DFT results

When substitutional Sb on one Al site 4.0 Å below the Al-terminated Al3Ta(110) surface is calculated with rev-vdW-DF2, the height of Sb above the clean surface's top atoms is -3.93 Å, the displacement of Sb from the lattice site is 0.04 Å, the distance from Sb to the nearest Ta is 2.72 Å, the distance from Sb to the nearest Al is 2.93 Å, the Bader charge of Sb is -0.94 e and the largest displacement of a host atom is 0.10 Å.
We ran rev-vdW-DF2 on Sb_Ir in Ir(111) (site depth 2.2 Å) and found that its height of Sb above the clean surface's top atoms is -2.08 Å, its displacement of Sb from the lattice site is 0.10 Å, its distance from Sb to the nearest Ir is 2.73 Å, its Bader charge of Sb is 1.05 e and its largest displacement of a host atom is 0.12 Å.